Simulation summary

## NbRhPt3 [Cmcm], (001) surface, 5.8 Å film
r2SCAN+SOC results
density of states within about 0.2 eV of the Fermi energy: 0.890 states/eV per atom

## CoAuAgSn2 intermetallic [P3m1, #156], V_Co (q = 0), pure-element reservoirs, 30-atom supercell
HSE06 hybrid DFT results
remark: doubtful: it includes the strain energy of another functional's geometry
formation energy: -1.69 eV